Calculated properties

Calculations on the reaction Hf(MeCp)2Me(OMe) → C14H19HfO* + H* (by C-H scission; Hf(MeCp)2Me(OMe) = methoxo(methyl)bis(methylcyclopentadienyl)hafnium) at a full inhibitor layer of ethanol (bound by EtOH → C2H5O* + ½ H2; 5.7 per nm²), less one molecule per cell, on bare Ru(0001) slab (cell footprint 1.57 nm², gas pressure set to 10 Pa) with transition-state theory on rev-vdW-DF2//r2SCAN+rVV10 (remark: not checked against measurements; an unconfirmed saddle; the inhibitors move aside, over an unknown barrier; with estimated vibrations) yield an activation energy for reaction out of the adsorbed state from the Arrhenius equation at 250 °C of 0.71 eV, a log10[k(250 °C)/s⁻¹] for the adsorbed precursor state reacting of 3.6, a decadic logarithm of the reverse reaction rate constant, k in s⁻¹, at 250 °C of 8.7 and a base-10 logarithm of the reactive sticking coefficient, 250 °C of -10.8.
Calculations on the reaction Si3H8 → SiH(SiH3)2* + H* (opening one of the surface's Si-O bonds) on a-SiO₂ in the dried state (surface concentration of free OH: 1.4/nm²) with Si sites that are strained and exposed (cell footprint 1.45 nm², gas pressure set to 10 Pa) with transition-state theory on r2SCAN+rVV10 (remark: this method missed its lab check on sticking probabilities; one patch of a glass that a learned potential made; the slab has a lower form) yield an activation energy for reaction out of the adsorbed state from the Arrhenius equation at 250 °C of 0.46 eV, a log10 of the first-order pre-exponential factor for reaction of the adsorbed species in s⁻¹ at 250 °C of 11.6, a log10[k(250 °C)/s⁻¹] for the adsorbed precursor state reacting of 7.2, a decadic logarithm of the reverse reaction rate constant, k in s⁻¹, at 250 °C of -3.0 and a log10 of the forward rate per site in s⁻¹ at 250 °C, ignoring the reverse reaction of -1.2.
With transition-state theory on optB88-vdW//r2SCAN+rVV10, we obtain for the reaction C2H5O* + H2O → EtOH + OH* at a full inhibitor layer of ethanol (bound by EtOH + OH* → C2H5O* + H2O; 5.9 per nm²) on OH-terminated amorphous HfO₂ (6.7 OH nm⁻²) (cell footprint 1.19 nm², gas pressure set to 10 Pa) (remark: r2SCAN+rVV10 missed its lab check on layers' densities and losses; one patch of a glass that a learned potential made; the reference surface relaxed to a lower form) an activation energy for reaction out of the adsorbed state from the Arrhenius equation at 250 °C of 0.64 eV, a log10[k(250 °C)/s⁻¹] for the adsorbed precursor state reacting of 6.8, a decadic logarithm of the reverse reaction rate constant, k in s⁻¹, at 250 °C of 12.1, an Ea for desorption of the gaseous product (Arrhenius, 250 °C) of 0.62 eV, a log10[k_des(product) (s⁻¹)] at 250 °C of 11.5 and a base-10 logarithm of the reactive sticking coefficient, 250 °C of -1.2.
Calculations on the reaction N-H* + MoCl5 → N-MoCl4* + HCl at a full inhibitor layer of methanesulfonic acid (bound by MeSO3H + NH2* → CH3SO3* + NH3; 3.4 per nm²), less one molecule per cell, on amorphous Si₃N₄, surface groups: 4.3 NH₂/nm² + 4.3 NH/nm² (cell footprint 1.16 nm², gas pressure set to 10 Pa) with transition-state theory on optB88-vdW//r2SCAN+rVV10 (remark: not checked against measurements; its edge-sharing tetrahedra may be unusually reactive; one patch of a glass that a learned potential made; the slab has a lower form; with estimated vibrations) yield an activation energy for reaction out of the adsorbed state from the Arrhenius equation at 400 °C of 0.77 eV, a log10[k(400 °C)/s⁻¹] for the adsorbed precursor state reacting of 7.4, a decadic logarithm of the reverse reaction rate constant, k in s⁻¹, at 400 °C of 10.2, an Ea for desorption of the gaseous product (Arrhenius, 400 °C) of 0.94 eV, a log10[k_des(product) (s⁻¹)] at 400 °C of 9.0 and a base-10 logarithm of the reactive sticking coefficient, 400 °C of -4.0.
Calculations on the reaction [C5H7O2]* + Mo(C6H6)2 → [C5H7O2]Mo(C6H6)* + C6H6 at a full inhibitor layer of acetylacetone (enol) (bound by Hacac → C5H7O2* + ½ H2; 2.7 per nm²) on bare W(110) slab (cell footprint 1.48 nm², gas pressure set to 10 Pa) with transition-state theory on rev-vdW-DF2//r2SCAN+rVV10 (remark: not checked against measurements; from a constrained structure, not a true saddle; with estimated vibrations) yield an activation energy for reaction out of the adsorbed state from the Arrhenius equation at 250 °C of 1.99 eV and a log10[k(250 °C)/s⁻¹] for the adsorbed precursor state reacting of -8.2.
Calculations on the reaction C5H7O2* + H2O → Hacac + OH* at a full inhibitor layer of acetylacetone (enol) (bound by Hacac + OH* → C5H7O2* + H2O; 3.1 per nm²) on OH-terminated amorphous Ta₂O₅ (4.7 OH nm⁻²) (cell footprint 1.27 nm², gas pressure set to 10 Pa) with transition-state theory on HSE06-D3(BJ)//r2SCAN+rVV10 (remark: r2SCAN+rVV10 missed its lab check on layers' densities and losses; one patch of a glass that a learned potential made; the slab has a lower form; the top comes before the co-reactant splits; with estimated vibrations) yield an activation energy for reaction out of the adsorbed state from the Arrhenius equation at 250 °C of 0.47 eV, a log10[k(250 °C)/s⁻¹] for the adsorbed precursor state reacting of 7.5, a decadic logarithm of the reverse reaction rate constant, k in s⁻¹, at 250 °C of 9.3 and a base-10 logarithm of the reactive sticking coefficient, 250 °C of -6.3.
With transition-state theory on rev-vdW-DF2//r2SCAN+rVV10, we obtain for the reaction Hf(NMe2)4 → C8H23HfN4* + H* (by C-H scission; Hf(NMe2)4 = tetrakis(dimethylamido)hafnium) at a full inhibitor layer of thiophene (bound by thiophene → C4H3S* + ½ H2; 4.7 per nm²) on bare Cu(111) slab (cell footprint 1.48 nm², gas pressure set to 10 Pa) (remark: not checked against measurements; an unconfirmed saddle; the inhibitors move aside, over an unknown barrier; with estimated vibrations) an activation energy for reaction out of the adsorbed state from the Arrhenius equation at 250 °C of 1.95 eV, a log10[k(250 °C)/s⁻¹] for the adsorbed precursor state reacting of -8.9 and a base-10 logarithm of the reactive sticking coefficient, 250 °C of -24.6.
Calculations on the reaction Mo(PhEt)2 → Mo(PhEt)* + PhEt (with further changes of bonds; Mo(PhEt)2 = bis(ethylbenzene)molybdenum) on H-passivated Si(100)-2×1 with each dimer atom bonded to one H (cell footprint 1.18 nm², gas pressure set to 10 Pa) with transition-state theory on rev-vdW-DF2//r2SCAN+rVV10 (remark: this method missed its lab check on sticking probabilities; a lower path may exist; an electron probably moves on adsorption; crowded by its periodic images; from a constrained structure, not a true saddle; with estimated vibrations) yield an activation energy for reaction out of the adsorbed state from the Arrhenius equation at 250 °C of 1.97 eV and a log10[k(250 °C)/s⁻¹] for the adsorbed precursor state reacting of -6.7.
With transition-state theory on optB88-vdW//r2SCAN+rVV10, we obtain for the reaction O-H* + SiH3Me → O-SiH2Me* + H2 (SiH3Me = methylsilane) on amorphous Si₂N₂O slab bearing NH₂ (1.7 nm⁻²), OH (3.4 nm⁻²) and NH (3.4 nm⁻²) (cell footprint 1.18 nm², gas pressure set to 10 Pa) (remark: r2SCAN+rVV10 missed its lab check on sticking probabilities; its edge-sharing tetrahedra may be unusually reactive; one patch of a glass that a learned potential made; the slab has a lower form) an activation energy for reaction out of the adsorbed state from the Arrhenius equation at 250 °C of 1.28 eV, a log10[k(250 °C)/s⁻¹] for the adsorbed precursor state reacting of -1.0, a decadic logarithm of the reverse reaction rate constant, k in s⁻¹, at 250 °C of -7.8 and a base-10 logarithm of the reactive sticking coefficient, 250 °C of -12.5.
Calculations on the reaction N-H* + MoCp2H2 → N-MoH2(C5H5)* + CpH (MoCp2H2 = bis(cyclopentadienyl)dihydridomolybdenum) on NH₂/NH₃-terminated AlN(0001), with NH₂ on 3/4 and NH₃ on 1/4 of the topmost Al atoms (cell footprint 1.00 nm², gas pressure set to 10 Pa) with transition-state theory on r2SCAN+rVV10 (remark: this method missed its lab check on sticking probabilities; the polar slab has an unscreened field) yield an activation energy for reaction out of the adsorbed state from the Arrhenius equation at 250 °C of 3.19 eV, a log10 of the first-order pre-exponential factor for reaction of the adsorbed species in s⁻¹ at 250 °C of 12.5, a log10[k(250 °C)/s⁻¹] for the adsorbed precursor state reacting of -18.2 and a base-10 logarithm of the reactive sticking coefficient, 250 °C of -29.5.
With transition-state theory on r2SCAN+rVV10, we obtain for the reaction O-[C4H12NSi]* + WCl5 → O-WCl4* + [C4H12NSi]Cl at a full inhibitor layer of bis(dimethylamino)dimethylsilane (bound by SiMe2(NMe2)2 + H* → SiC4H12N* + C2H7N; 1.8 per nm²) on OH-terminated amorphous Al₂O₃ (7.2 OH nm⁻²) (cell footprint 1.11 nm², gas pressure set to 10 Pa) (remark: not checked against measurements; from a constrained structure, not a true saddle; one patch of a glass that a learned potential made; the slab has a lower form; the true top may be higher; with estimated vibrations) an activation energy for reaction out of the adsorbed state from the Arrhenius equation at 400 °C of 0.41 eV, a log10 of the first-order pre-exponential factor for reaction of the adsorbed species in s⁻¹ at 400 °C of 13.2, a log10[k(400 °C)/s⁻¹] for the adsorbed precursor state reacting of 10.1, a decadic logarithm of the reverse reaction rate constant, k in s⁻¹, at 400 °C of 7.9 and a base-10 logarithm of the reactive sticking coefficient, 400 °C of -2.1.
Calculations on the reaction [CHO2]* + MoCl5 → Cl* + [CHO2]MoCl4* at a full inhibitor layer of HCOOH (bound by HCOOH → CHO2* + ½ H2; 7.2 per nm²) on bare Mo(110) slab (cell footprint 1.54 nm², gas pressure set to 10 Pa) with transition-state theory on rev-vdW-DF2//r2SCAN+rVV10 (remark: not checked against measurements; each molecule is taken to wait as the bound ion; from a constrained structure, not a true saddle; the adsorbed precursor is ionized, so this holds only at about one per cell; the constraint may raise the top; with estimated vibrations) yield an activation energy for reaction out of the adsorbed state from the Arrhenius equation at 400 °C of 1.13 eV, a log10[k(400 °C)/s⁻¹] for the adsorbed precursor state reacting of 3.5 and a log10 of the forward rate per site in s⁻¹ at 400 °C, ignoring the reverse reaction of 0.1.
With transition-state theory on rev-vdW-DF2//r2SCAN+rVV10, we obtain for the reaction O-[C3H9Si]* + HfCl4 → O-HfCl3* + [C3H9Si]Cl at a full inhibitor layer of (dimethylamino)trimethylsilane (bound by SiMe3(NMe2) + H* → SiC3H9* + C2H7N; 3.4 per nm²) on OH-terminated amorphous TiO₂ (4.1 OH nm⁻²) (cell footprint 1.46 nm², gas pressure set to 10 Pa) (remark: not checked against measurements; from a constrained structure, not a true saddle; one patch of a glass that a learned potential made; the top may be a constrained point on the way into the layer; with estimated vibrations) an activation energy for reaction out of the adsorbed state from the Arrhenius equation at 250 °C of 0.63 eV, a log10[k(250 °C)/s⁻¹] for the adsorbed precursor state reacting of 6.0 and a base-10 logarithm of the reactive sticking coefficient, 250 °C of -7.7.
Calculations on the reaction O-H* + HfCl4 → O-HfCl3* + HCl at a full inhibitor layer of aniline (bound by aniline + OH* → C6H6N* + H2O; 2.7 per nm²) on amorphous MoO3 with 4.1 OH per nm² (a model of molybdenum's native oxide) (1.46 nm² cell, gas at 10 Pa) with transition-state theory on rev-vdW-DF2//r2SCAN+rVV10 (remark: not checked against measurements; from a constrained structure, not a true saddle; one patch of a glass that a learned potential made; with estimated vibrations) yield an activation energy for reaction out of the adsorbed state from the Arrhenius equation at 250 °C of 0.45 eV, a log10[k(250 °C)/s⁻¹] for the adsorbed precursor state reacting of 8.8 and a base-10 logarithm of the reactive sticking coefficient, 250 °C of 0.0.
Calculations on the reaction H2 → H* + H* on clean (001) surface of C54-type TiSi₂ (cell footprint 1.57 nm², gas pressure set to 10 Pa) with transition-state theory on optB88-vdW//r2SCAN+rVV10 (remark: r2SCAN+rVV10 missed its lab check on barriers; the slab has a lower form) yield an activation energy for reaction out of the adsorbed state from the Arrhenius equation at 250 °C of 0.34 eV, a log10[k(250 °C)/s⁻¹] for the adsorbed precursor state reacting of 9.2, a decadic logarithm of the reverse reaction rate constant, k in s⁻¹, at 250 °C of 9.1 and a base-10 logarithm of the reactive sticking coefficient, 250 °C of -2.9.
With transition-state theory on rev-vdW-DF2//r2SCAN+rVV10, we obtain for the reaction [C4H9S]* + Zr(NMe2)4 → NMe2* + [C4H9S]Zr(NMe2)3 (Zr(NMe2)4 = tetrakis(dimethylamido)zirconium) at a full inhibitor layer of butanethiol (bound by BuSH → C4H9S* + ½ H2; 5.6 per nm²), less one molecule per cell, on pristine (100) surface of TiN (cell footprint 1.78 nm², gas pressure set to 10 Pa) (remark: not checked against measurements; a higher saddle may lie on the way; from a constrained structure, not a true saddle; its electronic state is in doubt; the reference layer relaxed to a lower form; with estimated vibrations) an activation energy for reaction out of the adsorbed state from the Arrhenius equation at 250 °C of 3.43 eV and a log10[k(250 °C)/s⁻¹] for the adsorbed precursor state reacting of -25.6.
With transition-state theory on optB88-vdW//r2SCAN+rVV10, we obtain for the reaction O-H* + hexyne → O-(hexyne·H)* (hexyne = 3-hexyne) on a-WO₃ with 4.1 OH/nm² (W native oxide model) (cell footprint 1.46 nm², gas pressure set to 10 Pa) (remark: r2SCAN+rVV10 missed its lab check on sticking probabilities; one patch of a glass that a learned potential made) an activation energy for reaction out of the adsorbed state from the Arrhenius equation at 250 °C of 0.90 eV, a log10[k(250 °C)/s⁻¹] for the adsorbed precursor state reacting of 3.5, a decadic logarithm of the reverse reaction rate constant, k in s⁻¹, at 250 °C of -2.2 and a log10 of the forward rate per site in s⁻¹ at 250 °C, ignoring the reverse reaction of -0.1.
With transition-state theory on optB88-vdW//r2SCAN+rVV10, we obtain for the reaction [C2H3O2]* + Ru(tmm)(CO)3 → [C2H3O2]Ru(tmm)(CO)2* + CO (Ru(tmm)(CO)3 = tricarbonyl(trimethylenemethane)ruthenium) at a full inhibitor layer of acetic acid (bound by AcOH + OH* → C2H3O2* + H2O; 4.5 per nm²) on hydroxylated monoclinic ZrO2(-111), with 4.5 bridging OH per nm² (1.33 nm² cell, gas at 10 Pa) (remark: not checked against measurements; with estimated vibrations) an activation energy for reaction out of the adsorbed state from the Arrhenius equation at 250 °C of 2.07 eV, a log10[k(250 °C)/s⁻¹] for the adsorbed precursor state reacting of -6.8, a decadic logarithm of the reverse reaction rate constant, k in s⁻¹, at 250 °C of 9.2, an Ea for desorption of the gaseous product (Arrhenius, 250 °C) of 0.44 eV, a log10[k_des(product) (s⁻¹)] at 250 °C of 10.0 and a base-10 logarithm of the reactive sticking coefficient, 250 °C of -16.5.